First-principles data

## reaction TiN* → Ti* + N* on N/Ti-terminated TiN(100)
RPBE//rev-vdW-DF2 results
barrier height from the adsorbed reactant to the transition state: 3.23 eV

## reaction RuO(dmbd)* → Ru(dmbd)* + O* on Ru(10-15), dmbd: 2,3-dimethylbutadiene
RPBE//rev-vdW-DF2 results
remark: the barrier may be too low, as DFT didn't follow the whole path
barrier height from the adsorbed reactant to the transition state: 0.35 eV

## the reaction CH2CHC* → CHCHC* + H* on Si/Ti-terminated C54-TiSi2(131) (axes a < b < c)
r²SCAN+rVV10//rev-vdW-DF2 results
remark: the same calculation in rev-vdW-DF2 missed its lab check; the barrier may be too low, as DFT didn't follow the whole path
barrier height from the adsorbed reactant to the transition state: 1.04 eV

## *SiH$_{3}$ → *SiH$_{2}$ + *H on TaSi$_{2}$(10$\bar{1}$2) (Si-terminated)
optB88-vdW//rev-vdW-DF2 results
remark: the same calculation in rev-vdW-DF2 missed its lab check
barrier height from the adsorbed reactant to the transition state: 0.34 eV

## the reaction SiH2F* → SiHF* + H* on Mo(110)
optB88-vdW//rev-vdW-DF2 results
remark: the same calculation in rev-vdW-DF2 missed its lab check
barrier height from the adsorbed reactant to the transition state: 0.14 eV

## elementary step CH₃C(CH)N* + * → CH₃C(C)N* + H* on Co(0001)
optB88-vdW//rev-vdW-DF2 results
remark: the same calculation in rev-vdW-DF2 missed its lab check
barrier height from the adsorbed reactant to the transition state: 0.69 eV

## elementary step CHCCH* → CHC* + CH* on Si-terminated PtSi(011) (b < a < c setting)
optB88-vdW//rev-vdW-DF2 results
remark: the same calculation in rev-vdW-DF2 missed its lab check
barrier height from the adsorbed reactant to the transition state: 3.00 eV

## surface step SiI$_{3}$OC(CH$_{3}$)(CHC(CH$_{3}$)(O))* → acac* + SiI$_{3}$* on the Co/Si-terminated CoSi(100) surface, acac: acetylacetonate
RPBE//rev-vdW-DF2 results
remark: a lower, chelated state may have been missed; only an estimate, as no saddle converged; further bonds break past the saddle
barrier height from the adsorbed reactant to the transition state: 0.49 eV

## elementary step Al(CH$_{3}$)$_{3}$Cl* + * → Al(CH$_{3}$)$_{2}$Cl* + CH$_{3}$* on W(110)
RPBE//rev-vdW-DF2 results
remark: a bond is so stretched that an adsorbate may be little more than its pieces; the barrier may be far too high, as the path may not begin at the reactant's lowest pose; the path may not begin at the reactant's pose
barrier height from the adsorbed reactant to the transition state: 1.19 eV

## ALD surface step Hf(HN(CH$_{3}$)$_{2}$)(NH)* → Hf(NH)* + HN(CH$_{3}$)$_{2}$* on the Hf/N-terminated HfN(100) slab
r²SCAN+rVV10//rev-vdW-DF2 results
remark: the same calculation in rev-vdW-DF2 missed its lab check; the program warned about an electronic state
barrier height from the adsorbed reactant to the transition state: 0.89 eV

## reaction SiH$_{3}$SiH$_{2}$SiH$_{2}$* → SiH$_{2}$SiH$_{2}$* + SiH$_{3}$* on Ru/Si-terminated CsCl-type RuSi(110)
rev-vdW-DF2 results
remark: this method missed its lab check; an adsorbate has partly split; the saddle has no imaginary mode on a rigid slab; an earlier saddle may be higher; further bonds break past the saddle
barrier height from the adsorbed reactant to the transition state: 1.14 eV

## bond-breaking step that turns adsorbed PF$_{2}$ into adsorbed PF plus fluorine adatom on Al/Co-terminated CoAl(110)
optB88-vdW//rev-vdW-DF2 results
remark: the same calculation in rev-vdW-DF2 missed its lab check
barrier height from the adsorbed reactant to the transition state: 0.18 eV

## reaction cyclo[C(CH2CH3)(SiH2)CHCHCHCH]* → (EtCp)* + SiH2* on Ni/Si-terminated NiSi(010) (axes b < a < c)
optB88-vdW//rev-vdW-DF2 results
remark: the same calculation in rev-vdW-DF2 missed its lab check
barrier height from the adsorbed reactant to the transition state: 0.78 eV

## AlHCl$_{2}$(ads) → AlHCl(ads) + Cl(ads) on Al-terminated γ-TiAl(110)
RPBE//rev-vdW-DF2 results
barrier height from the adsorbed reactant to the transition state: 0.38 eV
apparent activation energy relative to the gas-phase reactant: -0.96 eV

## MoO$_{2}$Cl$_{2}$* → MoOCl$_{2}$* + O* on the Si-terminated tetragonal MoSi$_{2}$(112) surface
RPBE//rev-vdW-DF2 results
barrier height from the adsorbed reactant to the transition state: 0.52 eV
apparent activation energy relative to the gas-phase reactant: -0.88 eV

## reaction Cu(CH3C(O)CHC(CH2)O)(acac)* → Cu(acac)* + CH3C(O)CHC(CH2)O* on Al-terminated θ-CuAl2(001), acac: acetylacetonate
r²SCAN+rVV10//rev-vdW-DF2 results
remark: the same calculation in rev-vdW-DF2 missed its lab check; the surface itself rearranges; a bond is so stretched that an adsorbate may be little more than its pieces
barrier height from the adsorbed reactant to the transition state: 0.52 eV

## CH$_{3}$C(C)CH$_{3}$(a) → CH$_{3}$C(C)CH$_{2}$(a) + H(a) on the Rh(111) facet
r²SCAN+rVV10//rev-vdW-DF2 results
remark: the same calculation in rev-vdW-DF2 missed its lab check; the slab's lower magnetic state isn't used
barrier height from the adsorbed reactant to the transition state: 0.69 eV

## NH$_{2}$(a) → NH(a) + H(a) on the Ir(111) facet
r²SCAN+rVV10//rev-vdW-DF2 results
remark: the same calculation in rev-vdW-DF2 missed its lab check
barrier height from the adsorbed reactant to the transition state: 1.05 eV

## SiCl$_{2}$I(ads) → SiClI(ads) + Cl(ads) on Si-terminated IrSi(011) (axes b < a < c)
RPBE//rev-vdW-DF2 results
barrier height from the adsorbed reactant to the transition state: 0.14 eV

## the reaction CNC(CH2)NC* → CH2CNC* + CN* on Ni(111)
optB88-vdW//rev-vdW-DF2 results
remark: the same calculation in rev-vdW-DF2 missed its lab check
barrier height from the adsorbed reactant to the transition state: 1.50 eV

## elementary step CH$_{2}$NH$_{2}$* + * → CH$_{2}$* + NH$_{2}$* on Cu(111)
rev-vdW-DF2 results
remark: this method missed its lab check
barrier height from the adsorbed reactant to the transition state: 1.37 eV

## reaction SiH$_{2}$CH$_{2}$CHCH$_{2}$(a) → SiHCH$_{2}$CHCH$_{2}$(a) + H(a) on δ-Ni$_{2}$Si(100), Ni termination, b < a < c axis convention
r²SCAN+rVV10//rev-vdW-DF2 results
remark: the same calculation in rev-vdW-DF2 missed its lab check; the top lies below the separated reactants or products
barrier height from the adsorbed reactant to the transition state: 0.45 eV

## *AlH$_{2}$Cl → *AlHCl + *H on Al$_{3}$Ti(110) (Al-terminated)
r²SCAN+rVV10//rev-vdW-DF2 results
remark: the same calculation in rev-vdW-DF2 missed its lab check
barrier height from the adsorbed reactant to the transition state: 0.43 eV
apparent activation energy relative to the gas-phase reactant: -1.71 eV

## WOI* → WO* + I* on the Si-terminated tetragonal WSi$_{2}$(112) surface
rev-vdW-DF2 results
remark: this method missed its lab check; the surface itself rearranges
barrier height from the adsorbed reactant to the transition state: 0.56 eV

## reaction MoH(NH2)Cp2* → Mo(NH2)Cp2* + H* on Mo/N-terminated β-Mo2N(001)
optB88-vdW//rev-vdW-DF2 results
remark: the same calculation in rev-vdW-DF2 missed its lab check
barrier height from the adsorbed reactant to the transition state: 0.43 eV

## elementary step Ta(C$_{2}$H$_{5}$)F$_{4}$* + * → TaF$_{4}$* + C$_{2}$H$_{5}$* on Al-terminated Al$_{3}$Ta(110)
RPBE//rev-vdW-DF2 results
remark: the saddle has no imaginary mode on a rigid slab; the saddle is mainly another motion than the bond's breaking
barrier height from the adsorbed reactant to the transition state: 0.29 eV

## bond-breaking step that turns adsorbed AlHBr$_{2}$ into adsorbed AlHBr plus bromine adatom on Al/Sc-terminated Al$_{3}$Sc(111)
RPBE//rev-vdW-DF2 results
remark: the saddle has no imaginary mode on a rigid slab; the saddle is mainly another motion than the bond's breaking; the top lies below the separated reactants or products
barrier height from the adsorbed reactant to the transition state: -0.06 eV
apparent activation energy relative to the gas-phase reactant: -1.09 eV

## the reaction cyclo[C(CH3)(SiI)CHCHCHCH]* → (MeCp)* + SiI* on Si-terminated ZrSi2(021) (axes c < a < b)
r²SCAN+rVV10//rev-vdW-DF2 results
remark: the same calculation in rev-vdW-DF2 missed its lab check
barrier height from the adsorbed reactant to the transition state: 0.34 eV

## the reaction CH3CNCH2* → CH3CNCH* + H* on Al/Ir-terminated IrAl(110)
RPBE//rev-vdW-DF2 results
barrier height from the adsorbed reactant to the transition state: 0.28 eV

## reaction Ni(iPr-amd)2* → Ni(CH3CH(CH3)NC(CH3)NC(CH3)CH3)(iPr-amd)* + H* on Al/Ni-terminated NiAl(110) precovered with 21.9 Ni per nm², 1.64 nm² cell, iPr-amd: N,N'-diisopropylacetamidinate
r²SCAN+rVV10//rev-vdW-DF2 results
remark: the same calculation in rev-vdW-DF2 missed its lab check on clean surfaces' barriers; may include the slab's own magnetism; the barrier may be far too high, as the path may not begin at the reactant's lowest pose; the surface itself rearranges
barrier height from the adsorbed reactant to the transition state: 1.01 eV